Calculated properties

With PBEsol, we obtain for TiNbGa2 (Pmmm) (-0.75% biaxial strain in the (001) plane) a DOS within ~0.2 eV of E$_{F}$ of 0.500 states/eV per atom, a Fermi-surface average of v$_{F}$ of 4.733 10⁵ m/s and an E$_{strain}$ of 1.680 meV per atom.
Calculations on tetragonal Cu$_{2}$NI (I-4m2) (at a pressure of 6 GPa) with LDA yield a DOS within ~0.2 eV of E$_{F}$ of 0.640 states/eV per atom and a Fermi-surface average of v$_{F}$ of 3.647 10⁵ m/s.
Calculations on cubic Mg$_{2}$PtGa (F-43m) (cell parameters taken from Li$_{2}$PtGa) with PBE yield a DOS within ~0.2 eV of E$_{F}$ of 0.240 states/eV per atom, a Fermi-surface average of v$_{F}$ of 10.35 10⁵ m/s, an orientationally averaged unscreened plasma frequency of 7.063 eV and an orientationally averaged ρλ figure of merit of 10.69 10⁻¹⁶ Ω m².
Calculations on hexagonal TiS (P-6m2) (-1% uniaxial strain parallel to [0001]) with PBE (remark: doubtful) yield a DOS within ~0.2 eV of E$_{F}$ of 0.212 states/eV per atom.
Calculations on hexagonal TaNbN$_{2}$ (P-6m2) with PBEsol yield a DOS within ~0.2 eV of E$_{F}$ of 0.190 states/eV per atom and a Fermi-surface average of v$_{F}$ of 4.578 10⁵ m/s.
Calculations on RbKAg2 (Fm-3m) (at 2 GPa) with PBEsol yield a DOS within ~0.2 eV of E$_{F}$ of 0.141 states/eV per atom.
Calculations on tetragonal SnZr$_{2}$CGe$_{2}$ (I-4m2) (biaxial ε$_{∥}$ = -1.5%, (001) plane) with PBEsol yield a DOS within ~0.2 eV of E$_{F}$ of 0.437 states/eV per atom and a ⟨σ$_{∥}$⟩ (tension positive) of -0.882 GPa.
Calculations on rhombohedral Ta$_{4}$OsFe$_{2}$Ir (R-3m) (-3.6% uniaxial strain parallel to [0001]) with r2SCAN yield a DOS within ~0.2 eV of E$_{F}$ of 0.623 states/eV per atom, a near-E$_{F}$ spin polarization of 38.88 %, a highest spin moment of any atom of 2.101 μ_B, an E$_{strain}$ of 17.77 meV per atom and a tension-positive uniaxial stress of -10.62 GPa.
With PBE, we obtain for monoclinic GeMoS$_{2}$Se$_{2}$ (Cm) a DOS within ~0.2 eV of E$_{F}$ of 0.377 states/eV per atom.
Calculations on In (Fm-3m) with r2SCAN yield a DOS within ~0.2 eV of E$_{F}$ of 0.444 states/eV per atom.
With WC, we obtain for trigonal Sn$_{3}$SiGe$_{4}$ (P3m1) a DOS within ~0.2 eV of E$_{F}$ of 0.185 states/eV per atom.
With LAK, we obtain for rhombohedral HfCrNO (R3m) (cell parameters taken from HfTiNO) a DOS within ~0.2 eV of E$_{F}$ of 0.362 states/eV per atom, a Fermi-surface average of v$_{F}$ of 2.940 10⁵ m/s, a near-E$_{F}$ spin polarization of -90.23 % and a highest spin moment of any atom of 1.393 μ_B.
Calculations on ScNbNi2 (Pm) (-2.4% uniaxial strain along [100]) with PBE yield a DOS within ~0.2 eV of E$_{F}$ of 0.727 states/eV per atom and a Fermi-surface average of v$_{F}$ of 2.181 10⁵ m/s.
With LDA, we obtain for cubic NiFe (Pm-3m) (at a pressure of 7.5 GPa) a DOS within ~0.2 eV of E$_{F}$ of 1.625 states/eV per atom, a near-E$_{F}$ spin polarization of -82.71 % and a highest spin moment of any atom of 2.667 μ_B. When Fe0.5Ni0.5 (alloy, Fm-3m) at ambient pressure is measured, the ordered moment is 2.6 μB (for Fe, neutron diffraction and magnetometry).
With r2SCAN, we obtain for HfMoCN (R3m) a DOS within ~0.2 eV of E$_{F}$ of 0.372 states/eV per atom and a Fermi-surface average of v$_{F}$ of 5.352 10⁵ m/s.
Calculations on tetragonal YSc$_{4}$N$_{5}$ (I4/mmm) with AM05 yield a DOS within ~0.2 eV of E$_{F}$ of 0.030 states/eV per atom.
With PBE, we obtain for sudburyite (PdSb) (P6$_{3}$/mmc) (at a pressure of 1 GPa) a DOS within ~0.2 eV of E$_{F}$ of 0.465 states/eV per atom and a Fermi-surface average of v$_{F}$ of 7.909 10⁵ m/s.
Calculations on CsNbS3 (Pm-3m) with r2SCAN yield a DOS within ~0.2 eV of E$_{F}$ of 0.371 states/eV per atom.
With PBEsol, we obtain for NiAs-type MoN (P63/mmc) (-1% biaxial strain in the (0001) plane) a DOS within ~0.2 eV of E$_{F}$ of 0.469 states/eV per atom, a Fermi-surface average of v$_{F}$ of 7.147 10⁵ m/s, an E$_{strain}$ of 4.394 meV per atom and a ⟨σ$_{∥}$⟩ (tension positive) of -7.480 GPa.
Calculations on cubic Nb$_{4}$N (Pm-3m) with PBE yield a DOS within ~0.2 eV of E$_{F}$ of 0.947 states/eV per atom.
Calculations on tetragonal Mg$_{2}$ScPO$_{2}$ (I4/mmm) with LDA yield a DOS within ~0.2 eV of E$_{F}$ of 0.020 states/eV per atom.
With PBE, we obtain for tetragonal WIrO$_{6}$ (P4/mmm) (-2.4% uniaxial strain parallel to [001]) a DOS within ~0.2 eV of E$_{F}$ of 0.368 states/eV per atom.
With PBEsol, we obtain for orthorhombic Hf$_{2}$ZrNb$_{2}$N$_{5}$ (Immm) (biaxial ε$_{∥}$ = +2.25%, (001) plane) a DOS within ~0.2 eV of E$_{F}$ of 0.463 states/eV per atom, an E$_{strain}$ of 17.69 meV per atom and a ⟨σ$_{∥}$⟩ (tension positive) of 10.85 GPa.
With rSCAN, we obtain for orthorhombic ZrTiSi$_{2}$ (Pmmn) a DOS within ~0.2 eV of E$_{F}$ of 0.371 states/eV per atom.